Calculated properties

Compound  Case  Method  Remark  Shortest adsorbate–surface O–La distance [Å]  Shortest donor-H-to-acceptor distance in O-H···F hydrogen bonds from the adsorbate [Å]  Largest change in d(C–O) from the free to the adsorbed molecule [Å]  Largest change in d(O–H) from the free to the adsorbed molecule [Å]  Maximum change in C–C bond length upon adsorption [Å]
acetic acid adsorbed on fluorinated hexagonal La2O3(0001), with 15.0 F per nm²  molecular adsorption, coverage 0.83 nm⁻²  r2SCAN+rVV10  one of several forms of this termination; the surface is metastable, as it has a lower form  2.52  1.58  -0.045  0.029  -0.005